Calculated properties

r²SCAN run on AgNiAlF6 (#150) finished: net spin moment = 0.22 μB/atom
r²SCAN run on Mn2Ir4HgGe (#166), biaxially strained by -1.5% in the (0001) plane finished: average volume per atom = 14.5 A^3/atom
HSEsol run on Sc2AlBiO6 (#146), biaxially strained by -2% in the (0001) plane finished: calculated energy band gap = 4.04 eV
GGA-PBEsol run on ordered Sc2S1.5Se1.5, 2D slab finished: calculated energy band gap = 1.54 eV
PBE+U run on K2Cr4O9 (P42/m) finished: largest on-site spin moment = 2.130 μ_B
optB88-vdW run on PbGe5C2 (#156) finished: average volume per atom = 21.8 A^3/atom
GGA-PBE run on Ga2Al3BSb6 (#156) finished: enthalpy of formation = 0.04 eV/atom
revTPSS run on W2TiVO8 (Cm) finished: electronic DOS in a window of about ±0.4 eV centered on the Fermi energy = 0.293 states/eV per atom
MACE-MPA-0+D3(BJ) (machine-learned potential) run on HfZr3Se8 (P-3m1) finished: average volume per atom = 24.4 A^3/atom
GGA-PBE run on SrMg2P2 (#164) finished: hole eff. mass (directional harmonic avg.) = 0.344 m_e
GGA-PBEsol run on rock salt MgSe (#225) finished: ⟨ε∞⟩ = 6.634, directionally averaged long-wavelength refractive index = 2.576, birefringence (ne − no) = 0.000; vs measured: electronic permittivity = 5.95 (rock-salt), refractive index = 2.48 (halite type, at 589 nm)
PW91 run on MnSb (#63) finished: electronic DOS in a window of about ±0.4 eV centered on the Fermi energy = 0.670 states/eV per atom, largest on-site spin moment = 3.338 μ_B; vs measured: MnSb (P63/mmc): ordered moment = 3.3 μB (powder, for Mn, 293 K, form factor extrapolated to H = 0, neutron diffraction)